formula & case & theory & remark & result \\
\hline
monoclinic gallia & Li_{Ga}-H_{i}, charge 0, spin 1/2, on the Ga site with 4 O at a mean 1.84 Å, about C1 symmetry, nucleus: Ga with 6 O at 1.92 to 2.08 Å, 2.0 Å from the atom with the most spin & PBEsol on HSE06 geometries & the isotropic part lacks core polarization & isotropic ⁶⁹Ga hyperfine coupling a -55.3 MHz; axial ⁶⁹Ga hyperfine coupling b (A∥ = a + 2b) -0.40 MHz \\
parallel-plate capacitor of wurtzite-type Al0.67Sc0.33N(0001) with both Mo(110) plates grounded & 8 cation planes thick, ordered alloy with zigzag chains of the rarer cation, bcc Mo strained to fit the film, abrupt single-domain model, with 1/3 N removed and 1/3 O added for each outermost cation at its top interface, polarized away from the top interface & PBEsol on r2SCAN+rVV10 geometries & the same calculation in HSE06 missed its lab check & electron barrier (interface that the polarization points away from) 0.83 eV; electron barrier (interface that the polarization points toward) 1.17 eV; hole barrier (interface that the polarization points away from) 2.05 eV; hole barrier (interface that the polarization points toward) 1.71 eV \\